{"compound": "amorphous In-Ga-Zn oxide (In:Ga:Zn = 10:1:1)", "system": "In atom (bonded to 4 O; to 5 O without the defect; 3.34 Å from the defect) at an O vacancy (charge +2; the missing O was bonded to 2 In and 1 Zn; nearest metals In at 2.4 Å, Zn at 2.5 Å, In at 2.6 Å, In at 3.3 Å and In at 3.6 Å)", "method": "LAK on r²SCAN geometries", "remark": "such values missed their lab check, which had only other elements; a learned potential made the glass; the structure isn't a minimum in HSE06; includes a lasting rearrangement of the glass", "¹¹⁵In NMR quadrupolar coupling parameter C_Q [MHz]": 200}
{"compound": "amorphous In-Zn-O with In:Zn = 2:1", "system": "In atom (bonded to 5 O; 3.67 Å from the defect) at an O vacancy holding one H (charge +1; as H on metal; the missing O was bonded to 2 In and 2 Zn; nearest metals Zn at 1.8 Å, Zn at 2.0 Å, In at 2.1 Å, In at 3.0 Å and In at 3.7 Å)", "method": "HSE06 on r²SCAN geometries", "remark": "such values missed their lab check, which had only other elements; a learned potential made the glass; includes a lasting rearrangement of the glass", "¹¹⁵In NMR quadrupolar coupling parameter C_Q [MHz]": 172}
{"compound": "amorphous In-Ga-O with In:Ga = 2:1", "system": "In atom (neighbours O at 2.08, 2.13, 2.16 and 2.20 Å; H at 1.99 Å; nearest metal Ga at 3.04 Å; 1.99 Å from the defect) at an O vacancy holding one H (charge +1; as H on metal; the missing O was bonded to 4 In; nearest metals In at 2.1 Å, In at 2.1 Å, In at 2.4 Å, In at 2.5 Å and Ga at 3.4 Å)", "method": "LAK on r²SCAN geometries", "remark": "such values missed their lab check, which had only other elements; a learned potential made the glass", "¹¹⁵In NMR quadrupolar coupling parameter C_Q [MHz]": -251, "asymmetry parameter η of the electric field gradient tensor": 0.21}
{"compound": "a-In2O3", "system": "In atom (bonded to 6 O; 2.69 Å from the defect) at interstitial H (charge -1; as a hydroxyl; nearest metals In at 2.6 Å, In at 2.7 Å, In at 2.8 Å, In at 3.5 Å and In at 3.6 Å)", "method": "r2SCAN", "remark": "such values missed their lab check, which had only other elements; a learned potential made the glass; the structure isn't a minimum in HSE06; it may ionize in a larger cell; metals trap two of the electrons, and in HSE06 such forms are almost never as stable as charge +1; includes a lasting rearrangement of the glass; the sign means little, as η is near 1", "¹¹⁵In NMR quadrupolar coupling parameter C_Q [MHz]": 154, "asymmetry parameter η of the electric field gradient tensor": 0.94}
{"compound": "amorphous In-Zn-O with In:Zn = 5:1", "system": "In atom (bonded to 6 O at 2.07 to 2.42 Å), defect-free, quenched sample 3", "method": "r²SCAN with semicore states", "remark": "such values missed their lab check, which had only other elements; a learned potential made the glass", "¹¹⁵In NMR quadrupolar coupling parameter C_Q [MHz]": 156}
{"compound": "amorphous In-Ga-Zn-O (In:Ga:Zn = 2:3:1)", "system": "In atom (bonded to 5 O; 3.08 Å from the defect) at an O vacancy holding one H (charge -1; as H on metal; the missing O was bonded to 2 In and 2 Ga; nearest metals Ga at 1.8 Å, In at 2.4 Å, Ga at 2.5 Å, In at 3.1 Å and In at 3.3 Å)", "method": "LAK on r²SCAN geometries", "remark": "such values missed their lab check, which had only other elements; a learned potential made the glass; it may ionize in a larger cell; metals trap two of the electrons, and in HSE06 such forms are almost never as stable as charge +1", "¹¹⁵In NMR quadrupolar coupling parameter C_Q [MHz]": 324}
{"compound": "amorphous In-Ga-Zn oxide (In:Ga:Zn = 3:2:1)", "system": "In atom (bonded to 6 O; 3.75 Å from the defect) at an O vacancy (charge 0; the missing O was bonded to 1 In, 1 Ga and 1 Zn; nearest metals Zn at 1.6 Å, Ga at 1.6 Å, In at 2.2 Å, Ga at 3.2 Å and Ga at 3.7 Å)", "method": "HSE06 on r²SCAN geometries", "remark": "such values missed their lab check, which had only other elements; a learned potential made the glass", "¹¹⁵In NMR quadrupolar coupling parameter C_Q [MHz]": 254}
{"compound": "amorphous In-Zn-O with In:Zn = 1:2", "system": "In atom (bonded to 6 O; 3.94 Å from the defect) at interstitial H (charge -1; as a hydroxyl; nearest metals Zn at 2.4 Å, Zn at 2.4 Å, In at 2.6 Å, In at 2.7 Å and Zn at 2.7 Å)", "method": "LAK on r²SCAN geometries", "remark": "such values missed their lab check, which had only other elements; a learned potential made the glass; it may ionize in a larger cell; metals trap two of the electrons, and in HSE06 such forms are almost never as stable as charge +1; includes a lasting rearrangement of the glass", "¹¹⁵In NMR quadrupolar coupling parameter C_Q [MHz]": 165}
{"compound": "amorphous In-Ga-Zn-O (In:Ga:Zn = 3:1:1)", "system": "In atom (bonded to 5 O; 3.52 Å from the defect) at an O vacancy (charge 0; the missing O was bonded to 2 In and 1 Ga; nearest metals In at 1.6 Å, Ga at 1.7 Å, In at 2.2 Å, In at 3.1 Å and Zn at 3.5 Å)", "method": "HSE06 on r²SCAN geometries", "remark": "such values missed their lab check, which had only other elements; a learned potential made the glass", "¹¹⁵In NMR quadrupolar coupling parameter C_Q [MHz]": -248}